Within DFT (PBEsol), the (001) face of Co<sub>2</sub>GeSi in #4 (d<sub>slab</sub> = 13.5 Å) is found to have a mean distance to the nearest neighbour of 2.291 Å, a distance between the film's outermost nuclei of 12.76 Å and a shortest distance between two atoms of 2.200 Å.